{"formula": "chalcopyrite-type CuN2P", "case": "Li in an interstitial position (Li_{i}), in equilibrium with the host's decomposition products", "xc": "r²SCAN with HSE06 band edges", "formation energy with Fermi level at valence band top (charge +1) [eV]": 2.30, "formation energy with Fermi level at valence band top (charge 0) [eV]": 5.54}